Simulation summary

PBEsol on HSE06 geometries predicts that a magnesium–zinc defect pair (MgGa–ZnGa) in gallium(III) phosphide (charge -1, spin 1/2, about Cs symmetry, nucleus: Mg with 4 P at 2.45 to 2.52 Å, part of the defect, 2.52 Å from the atom with the most spin) (remark: probably depends on the cell's size) has a ²⁵Mg nuclear quadrupole coupling constant of 3.33 MHz and a spin density integrated over the atom's Voronoi cell of 0.029 electrons.
harmonic transition-state theory on rev-vdW-DF2 predicts that the reaction MoCp2* + H* → Mo(Cp)* + CpH* on Si-terminated hexagonal MoSi2(10-11) (remark: this method missed its lab check on barriers; the surface itself rearranges; the path may rise further; only an estimate, as no saddle converged) has a log10 of the site-normalized forward rate constant in s⁻¹ at unit coverages, 200 °C of -2.1, a log10 of the site-normalized forward rate constant in s⁻¹ at unit coverages, 300 °C of 0.7 and a log10 of the site-normalized forward rate constant in s⁻¹ at unit coverages, 400 °C of 2.7.
ωB97M-V/C-PCM//B3LYP-D4 gives the aqueous cleavage of the Ga-O bond of Ga(OH)2(H2O)-OZn(OH)(H2O)2 (a cluster model of an oxide of In, Ga, Zn or Sn, such as IGZO or ITO) by H3PO4 (3 further explicit waters, etchant at 1 mol/L, an alternative to the lowest path found, a path on which the metal first binds the new group) (remark: this method missed its lab check; the metal has fewer neighbors than in many solids, so may react far more easily than its film; the metal may hold too few waters; ωB97M-V's barriers on metals are below measured ones; forms with a further bridge, which can be much lower, were left out) an overall free-energy barrier ΔG‡ (25 °C, largest climb from the reactants or any earlier minimum) of 62.8 kJ mol⁻¹.
r²SCAN ΔSCF on HSE06 geometries gives an O atom (bonded to 2 Si at 1.63 to 1.66 Å with an angle of 133°; 3.6 Å from the defect's centre; 0.8 Å into the amorphous SiO2 from the Si/SiO2 interface at the channel's upper face) at a Si dangling bond (backed by three Si) (charge 0; spin moment 1 μB; 0.5 Å into the Si from the Si/SiO2 interface at the channel's upper face) in a stack of Al2O3 on SiO2/Si(001) (remark: atoms' shifts narrowly missed their lab check; one small model of the interface; the mean of any spin-split line) an O 1s core-level shift (CLS) referenced to the same atom in the defect-free cell of -0.01 eV.
r²SCAN+rVV10 gives wurtzite ZnO with 16.7% Co on the cation sublattice (stress-free, one quasi-random Zn40Co8O48 cell, lowest unconstrained path found for polarization reversal in 48 formula units) a volume per cation site (TS) of 23.89 Å^3 and an axial ratio c/a at the transition state of 1.603.
r²SCAN with HSE06 band edges gives Pb on Al's site in InAl7N8 (space group Cm) (an ordered alloy, on the 2a site with 4 N neighbours at a mean 1.91 Å, with chemical potentials relative to the elements of 0 eV for Pb and -3.06 eV for Al) (remark: not checked against measurements) a defect formation energy at the valence band maximum (q = +1) of 0.41 eV, a defect formation energy at the valence band maximum (q = 0) of 3.37 eV, a defect formation energy at the valence band maximum (q = -1) of 6.66 eV, a defect formation energy at the valence band maximum (q = -2) of 12.17 eV and a formation energy for EF in the middle of the band gap of 2.68 eV.
r2SCAN gives a Zn atom (bonded to 5 O; to 4 O without the defect; 2.50 Å from the defect) at interstitial H (charge -1; as a hydroxyl; nearest metals Ga at 2.2 Å, Zn at 2.5 Å, Ga at 2.5 Å, Ga at 2.7 Å and Ga at 3.1 Å) in amorphous Ga-Zn oxide (Ga:Zn = 5:1) (remark: such values missed their lab check; a learned potential made the glass; metals trap two of the electrons; includes a lasting rearrangement of the glass) a zinc-67 quadrupolar coupling C_Q of 21.9 MHz and an electric-field-gradient (EFG) asymmetry η of 0.52.
r²SCAN+rVV10 gives CF2 adsorbed on the clean α-Al2O3(1-102) surface (coverage 0.82 per nm², intact) (remark: at best metastable, as a reacted form is lower in r2SCAN+rVV10; a bond of the surface opens) a closest bonding distance of adsorbate C to surface Al of 1.98 angstrom, a closest bonding distance of adsorbate C to surface O of 1.42 angstrom and a largest change in carbon-fluorine bond length on adsorption of 0.074 angstrom.
r²SCAN on HSE06 geometries predicts that a scandium–hydrogen defect pair (Sc_Hf–H_i) in hafnia (space group Pca21) (charge -1, spin 1/2, about C1 symmetry, nucleus: Hf with 7 O at 2.03 to 2.27 Å, 4.71 Å from the atom with the most spin) (remark: this charge is never the stable one; the electron may be partly the host's own) has a spin density integrated over the atom's Voronoi cell of 0.007 electrons.
r²SCAN on HSE06 geometries predicts that a substitutional niobium dopant (NbC) in cubic diamond (carbon) (charge -1, spin 1, about Td symmetry, nucleus: C with 4 C at 1.52 to 1.54 Å, 5.07 Å from the atom with the most spin, mean of 12 alike) (remark: in a test radical the isotropic part was over 25% off the all-electron value) has a ¹³C isotropic hyperfine parameter a_iso of 1.74 MHz and a b(¹³C) (where A∥ = a + 2b) of 0.09 MHz.
rev-vdW-DF2//r²SCAN+rVV10 gives the reaction GeH3SiH3(g) → GeH2SiH3* + H* (dissociative adsorption) at neighbouring atoms of two dimers in one row (bare Si and bare Si) on Si(001)-(2×1) with all other surface sites capped by H (2.36 nm² cell) (remark: not checked against measurements) an E_ads of the unreacted molecule (negative = bound) of -0.63 eV and an E_rxn (product vs. separated reactants) of -2.74 eV.
r²SCAN ΔSCF on r²SCAN+rVV10 geometries gives a C atom (in C2H3O2; bonded to 3 H and C) of reacted acetic acid (split into C2H3O2 (on Si) and H (on N)) on bare (10-10) β-Si3N4 (coverage 0.76 per nm²) (remark: not checked against measurements; other products may be lower) a C 1s chemical shift in the initial-state approximation, referenced to carbon bonded to 3 H and one C in the free AcOH molecule of 2.11 eV.
PBEsol on r²SCAN geometries predicts that a rhodium interstitial defect (Rh_i) in tantalum diboride (space group P6/mmm) (remark: not checked against measurements; it pushes an atom of B off its site) has a heat of solution of Rh from bulk rhodium of 5.83 eV.
rev-vdW-DF2 gives CH3 adsorbed on Al-terminated RuAl(100) precovered with 5.6 Cl per nm² (1.07 nm² cell) (remark: the search may have missed a lower arrangement of the layer) a net Bader charge of the adsorbate of -0.71 e, a work function change upon adsorption, ΔΦ of 0.08 eV and a highest adsorbate normal-mode frequency (harmonic approximation) of 3015 cm^-1.
r²SCAN+rVV10 predicts that the reaction PH3(g) → PH2* + H* (dissociative adsorption) at two atoms of one trimer (bare As and bare As) on bare (111)B face of InAs reconstructed with 2×2 periodicity (1.92 nm² cell) (remark: other bonds change too) has a difference in zero-point energy between the product and the separated reactants (product minus reactants) of 0.03 eV.
rev-vdW-DF2 predicts that cyclo[C(O)CH2CH2CCHCH2CH2CH]* + O* → cyclo[C(O)CCH2CH2CHCCH2CH2]* + OH* on Pt(111) has a carbon-hydrogen distance in the activated complex (bond being broken) of 1.37 angstrom, a H···O distance in the TS geometry (bond making) of 1.26 angstrom, a rigid-slab imaginary frequency at the first-order saddle point, given as a positive number of 1384 cm^-1, a net QTAIM charge on the adsorbate in the transition state of -0.71 e and a zero-point energy correction to the forward activation energy of -0.15 eV.